- tetragonal Ag4Ni5 [I4/mmm]: GGA-PBEsol reflectance R at λ = 589 nm 58.95 %, refractive index n (λ = 589 nm) 2.244, k at 589 nm 3.368, refractive index n (λ = 193 nm) 1.307, k at 193 nm 1.492
- hexagonal molybdenum(VI) oxide [P6/mmm]: GGA-PBEsol reflectance R at λ = 589 nm 38.08 %, refractive index n (λ = 589 nm) 3.902, k at 589 nm 1.085, refractive index n (λ = 193 nm) 2.232, k at 193 nm 2.495 [observed: MoO3 (Pnma): refractive index = 2.3]
- trigonal IrLaSbO6 [P312]: r²SCAN reflectance R at λ = 589 nm 15.52 %, refractive index n (λ = 589 nm) 2.293, k at 589 nm 0.112, refractive index n (λ = 193 nm) 2.398, k at 193 nm 1.176
- InTe [Fm-3m]: rMGGAC reflectance R at λ = 589 nm 25.58 %, refractive index n (λ = 589 nm) 2.985, k at 589 nm 0.406, refractive index n (λ = 193 nm) 1.544, k at 193 nm 1.481
- trigonal CuPd2Pt3 [P-3m1], under 9 GPa pressure: GGA-PBEsol reflectance R at λ = 589 nm 74.28 %, refractive index n (λ = 589 nm) 1.969, k at 589 nm 4.670, refractive index n (λ = 193 nm) 1.309, k at 193 nm 1.454
- tetragonal Sn4AuNi [P4/mmm], fixed NiAuIn4 cell: r²SCAN reflectance R at λ = 589 nm 69.77 %, refractive index n (λ = 589 nm) 2.933, k at 589 nm 4.832, refractive index n (λ = 193 nm) 1.026, k at 193 nm 2.101
- P [Pm-3m]: r²SCAN+D3(BJ) (remark: doubtful: the k-mesh, or the interpolation on it, may be too coarse) reflectance R at λ = 589 nm 85.27 %, refractive index n (λ = 589 nm) 1.078, k at 589 nm 4.996, refractive index n (λ = 193 nm) 1.920, k at 193 nm 2.477 [observed: P (isometric (colorless or yellow), I-43m): refractive index = 2.158 (at 486 nm)]
- tetragonal PbPd5Sb [P4/mmm]: TM reflectance R at λ = 589 nm 64.27 %, k at 589 nm 3.859, refractive index n (λ = 193 nm) 1.332, k at 193 nm 1.676